Computed values

When an O atom (neighbours Ga at 1.87 Å (which has 4 O), Zn at 1.96 Å (4 O), In at 2.04 Å (5 O)) in amorphous InGaZnO4 of low density (5.24 g/cm³) (defect-free, quenched sample 3, 1 eV broadening, energy scale calibrated to ZnO's measured peak) is calculated with LAK with a full core hole on r²SCAN geometries (remark: not checked against measurements; a learned potential made the glass), the O K-edge XANES peak height (absolute cross section, peak 1 of 5) is 1.02 Mb, the O K-edge XAS peak cross-section (peak 2 of 5) is 1.05 Mb, the maximum cross-section of the 3rd of 5 peaks in the O K-edge absorption spectrum is 0.58 Mb, the O K-edge absorption cross section at the 4th of 5 peaks is 0.37 Mb and the O K-edge absorption cross section at the 5th of 5 peaks is 0.37 Mb.